Computed values

Formula & Space group & Functional & Remark & Result \\
\hline
Co2Sn13 & P-1 & r²SCAN & - & average QTAIM atomic volume of Co 15.1 Å3; average QTAIM atomic volume of Sn 27.5 Å3 \\
tetragonal B₂Hf₂Ru₅Zn & P4/mbm & r²SCAN & - & mean atomic volume 13 Å^3/atom \\
BaPbSn2Te4 & P2/m & r2SCAN+rVV10 & - & average Ba Bader charge 1.35 e; average Pb Bader charge 0.73 e; average Sn Bader charge 0.75 e; average Te Bader charge -0.90 e \\
CaLaPdPt intermetallic & No. 216 & r²SCAN & - & CIELAB lightness L* 76; CIE 1976 a* coordinate -6; yellowness (b*) 9; C*$_{ab}$ 11 \\
MnUSe3 & Cmcm & r2SCAN shifted to the HSE06 gap & - & zero-frequency electronic refractive index 3.31; electronic contribution to the dielectric constant 11.0; refractive index at 589 nm 3.33; Δn(λ → ∞) 0.282; birefringence (λ = 589 nm) 0.688; direct-transition absorption onset at α = 1 × 10⁴ cm⁻¹ 1.47 eV \\
Y$_{3}$TiNi$_{8}$ intermetallic & No. 160 & r²SCAN & metallic, and in good metals electrons carry most of the heat & ratio of bulk modulus to shear modulus 2.58; longitudinal sound velocity 5.27 km s⁻¹; transverse acoustic velocity 2.67 km s⁻¹; Debye-averaged speed of sound 2.99 km s⁻¹; Debye characteristic temperature 366 K; minimum lattice thermal conductivity κ$_{min}$ 1.0 W m⁻¹ K⁻¹ \\
barium tin telluride (BaSn$_{5}$Te$_{6}$) & No. 12 & r2SCAN+rVV10 & - & computed lowest direct bandgap including spin-orbit interaction 0.45 eV \\
YIr$_{2}$Ga$_{5}$ intermetallic & No. 71 & r²SCAN & - & average imaginary part of the interband relative permittivity (800–2500 nm) 33 \\
Sc$_{5}$Rh$_{6}$Sn intermetallic & No. 71 & r²SCAN & - & DOS at the Fermi level 0.43 per eV per atom \\
calcium palladium copper germanide (Ca$_{2}$Pd$_{3}$CuGe$_{4}$) & No. 115 & r²SCAN & - & mean atomic volume 18 Å^3/atom \\
Ba4CuGa4 & P42/nmc & r²SCAN & - & gallium 4p occupation number per atom 2.7; band center ε_4p − E$_{F}$ of occupied Ga states -2.00 eV \\
Mn$_{6}$OF$_{11}$ & No. 5 & r2SCAN+U & - & mean atomic volume 13 Å^3/atom \\
C$_{36}$H$_{30}$Cl$_{4}$O$_{2}$P$_{2}$Ti & No. 2 & r2SCAN+rVV10 & - & phosphorus 3p occupation number per atom 1.8; mean energy of the filled phosphorus 3p states measured from the valence band edge -5.57 eV; oxygen 2p occupation number per atom 4.9; mean energy of the filled oxygen 2p states measured from the valence band edge -3.77 eV; chlorine 3p occupation number per atom 5.5; mean energy of the filled chlorine 3p states measured from the valence band edge -1.17 eV \\
Nb2PdPt & Cmmm & r²SCAN & - & average QTAIM atomic volume of Nb 13.8 Å3; average QTAIM atomic volume of Pd 17.2 Å3; average QTAIM atomic volume of Pt 19.6 Å3 \\
Sc$_{4}$CoRh$_{3}$ intermetallic & No. 123 & r²SCAN & - & scandium 3d density of states at the Fermi energy per eV per scandium atom 0.22; cobalt 3d density of states at the Fermi energy per eV per cobalt atom 0.18; rhodium 4d density of states at the Fermi energy per eV per rhodium atom 0.19 \\
scandium ruthenium germanide (ScRu$_{4}$Ge$_{3}$) & No. 139 & r²SCAN & - & ε$_{1}$ at 633 nm 15; imaginary part of the dielectric function at 633 nm 15 \\
MoRu$_{3}$ intermetallic & No. 194 & r²SCAN & - & bulk modulus K 321 GPa \\
monoclinic CMnO₇S & P2₁/m & r2SCAN+U+rVV10 shifted to the HSE06 gap & - & 589 nm index of refraction with vibration direction approximately normal to (100) 1.88; n (E ∥ b, λ = 589 nm) 1.94; refractive index at 8° from [001] at a wavelength of 589 nm 2.28 \\
calcium manganese neptunium oxide (Ca$_{2}$MnNpO$_{6}$) & No. 148 & r2SCAN+U & - & effective mass of electrons 3.10 m_0 \\
C$_{12}$H$_{8}$F$_{3}$N$_{3}$O & No. 2 & r2SCAN+rVV10 & - & average QTAIM atomic volume of C 8.8 Å3; average QTAIM atomic volume of H 5.7 Å3; average QTAIM atomic volume of O 17.8 Å3; average QTAIM atomic volume of N 14.9 Å3; average QTAIM atomic volume of F 15.1 Å3 \\
triclinic C₂₂H₁₈CuEr₂N₂O₁₈ & P-1, #2 & r2SCAN+rVV10 & - & single-crystal elastic constant C24 2.6 GPa; single-crystal elastic constant C25 4.1 GPa; single-crystal elastic constant C26 3.0 GPa; single-crystal elastic constant C34 2.5 GPa; single-crystal elastic constant C35 11.3 GPa; single-crystal elastic constant C36 3.1 GPa \\
sodium plutonium vanadium sulfide (Na$_{4}$Pu$_{3}$VS$_{8}$) & No. 166 & r²SCAN & - & formation enthalpy -1.8 eV per atom \\
cubic AuFe₃N & Pm-3m & r²SCAN & - & main component V$_{zz}$ of the EFG tensor at Fe -2.08 ×10²¹ V/m²; asymmetry parameter of the electric field gradient at Fe 0.00; main component V$_{zz}$ of the EFG tensor at Au 0.00 ×10²¹ V/m²; main component V$_{zz}$ of the EFG tensor at N 0.00 ×10²¹ V/m² \\
C$_{11}$H$_{16}$Cl$_{2}$N$_{2}$OPdS & No. 2 & r2SCAN+rVV10 & - & carbon 2p occupation number per atom 2.8; mean energy of the filled carbon 2p states measured from the valence band edge -5.20 eV; oxygen 2p occupation number per atom 4.5; mean energy of the filled oxygen 2p states measured from the valence band edge -3.75 eV; sulfur 3p occupation number per atom 3.8; mean energy of the filled sulfur 3p states measured from the valence band edge -3.87 eV \\